[r2SCAN] Ag7Zn2Ga2 [Imm2]: bare Drude plasma energy = 6.77 eV, smallest principal value of unscreened ħω_p = 6.31 eV, Q_LSP (−ε′/ε″) at 633 nm = 1.4, solar absorptance α_s (opaque) = 23 %, luminous transmittance of a 10 nm thick film = 30 %, width of the energy range where the principal components of Re ε differ in sign = 0.00 eV